{"compound": "a-In-Ga-O (cation ratio In:Ga = 1:5)", "system": "O atom (bonded to 3 Ga; 3.65 Å from the defect) at an O vacancy holding one H (charge -1; as H on metal; the missing O was bonded to 3 Ga; nearest metals Ga at 1.7 Å, Ga at 1.8 Å, Ga at 2.2 Å, In at 3.2 Å and Ga at 3.4 Å)", "method": "r²SCAN", "remark": "not checked against measurements; a learned potential made the glass; metals trap two of the electrons, and in HSE06 such forms are almost never as stable as charge +1; without the cell's charged background, about 0.2 eV higher per unit of positive charge; with the core hole its sign may differ", "ΔEB(O 1s, initial state) with respect to the pristine-film O average [eV]": -0.46, "O 1s BE shift (initial state only, same atom, defective minus pristine) [eV]": 0.04}
{"compound": "low-density a-InGaZnO4 (ρ = 5.53 g/cm³)", "system": "O atom (bonded to 2 In and 1 Ga; to 3 In and 1 Ga without the defect; 2.91 Å from the defect) at an O vacancy with one H 2.6 Å away (charge -1; as H on metal; the missing O was bonded to 2 In and 1 Zn; the metals nearest to the vacant site are In at 1.5 Å, In at 1.9 Å, Zn at 3.3 Å, Zn at 3.4 Å and Zn at 3.5 Å)", "method": "r²SCAN", "remark": "not checked against measurements; a learned potential made the glass; the structure isn't a minimum in HSE06; metals trap two of the electrons, and in HSE06 such forms are almost never as stable as charge +1; without the cell's charged background, about 0.2 eV higher per unit of positive charge; with the core hole its sign may differ", "ΔEB(O 1s, initial state) with respect to the pristine-film O average [eV]": -0.22, "O 1s BE shift (initial state only, same atom, defective minus pristine) [eV]": -0.45}
{"compound": "a-In-Ga-O (cation ratio In:Ga = 1:1)", "system": "O atom (bonded to 2 In and 2 Ga; to 2 In and 1 Ga without the defect; 3.67 Å from the defect) at interstitial H (charge -1; as H on metal; nearest metals In at 1.8 Å, In at 2.2 Å, In at 2.5 Å, Ga at 3.0 Å and Ga at 3.2 Å)", "method": "r²SCAN", "remark": "not checked against measurements; a learned potential made the glass; usually not the lowest form at this charge; without the cell's charged background, about 0.2 eV higher per unit of positive charge; with the core hole its sign may differ", "ΔEB(O 1s, initial state) with respect to the pristine-film O average [eV]": -0.26, "O 1s BE shift (initial state only, same atom, defective minus pristine) [eV]": 0.06}
{"compound": "amorphous multicomponent oxide with In, Ga and Zn cations in a mole ratio of 1:4:1", "system": "O atom (bonded to 1 In and 2 Ga; 3.14 Å from the defect) at an O vacancy (charge +2; the missing O was bonded to 1 In and 3 Ga; nearest metals Ga at 2.1 Å, Ga at 2.2 Å, Ga at 2.3 Å, In at 2.5 Å and Ga at 3.1 Å)", "method": "r²SCAN", "remark": "not checked against measurements; a learned potential made the glass; includes a lasting rearrangement of the glass; without the cell's charged background, about 0.2 eV higher per unit of positive charge; with the core hole its sign may differ", "ΔEB(O 1s, initial state) with respect to the pristine-film O average [eV]": 0.06, "O 1s BE shift (initial state only, same atom, defective minus pristine) [eV]": -0.07}